Simulation summary

## a free-standing (111) film of 5 cation layers cut from monoclinic (P21/c) HfO2, with 1 × (O added as a peroxide) on each face per 49 Å² cell
r2SCAN+rVV10 results
remark: not checked against measurements
expansion (+) or contraction (−) of the 1–2 cation layer spacing relative to bulk (numbering starts at the outermost layer, both faces averaged): -0.2 %
expansion (+) or contraction (−) of the 2–3 cation layer spacing relative to bulk (numbering starts at the outermost layer, both faces averaged): 0.3 %

## polar o-phase (Pca21) ZrO<sub>2</sub> (111) film with 5 layers of metal ions and vacuum on both sides, polar axis c, with 1 × (F⁻ added on the positive face and H⁺ added on the negative face) per 46 Å² cell
r2SCAN+rVV10 results
remark: not checked against measurements
(d_1,2 − d<sub>bulk</sub>)/d<sub>bulk</sub> for cation planes numbered from the +P face: 0.1 %
(d_2,3 − d<sub>bulk</sub>)/d<sub>bulk</sub> for cation planes numbered from the +P face: -0.1 %
(d_3,4 − d<sub>bulk</sub>)/d<sub>bulk</sub> for cation planes numbered from the +P face: 0.1 %
(d_4,5 − d<sub>bulk</sub>)/d<sub>bulk</sub> for cation planes numbered from the +P face: -0.4 %

## t-Hf<sub>0.5</sub>Zr<sub>0.5</sub>O<sub>2</sub> (112) slab in vacuum (P42/nmc, 8 cation layers), indexed on a 3.6 × 3.6 × 5.2 Å cell, Hf and Zr in alternate planes, with 5 H2O taken up on each face per 37 Å² cell
r2SCAN+rVV10 results
remark: not checked against measurements; the film left that phase as it relaxed, and what it became depends on the search
expansion (+) or contraction (−) of the 1–2 cation layer spacing relative to bulk (numbering starts at the outermost layer, both faces averaged): -10.5 %
expansion (+) or contraction (−) of the 2–3 cation layer spacing relative to bulk (numbering starts at the outermost layer, both faces averaged): 12.4 %
expansion (+) or contraction (−) of the 3–4 cation layer spacing relative to bulk (numbering starts at the outermost layer, both faces averaged): -11.2 %
expansion (+) or contraction (−) of the 4–5 cation layer spacing relative to bulk (numbering starts at the outermost layer, both faces averaged): 12.8 %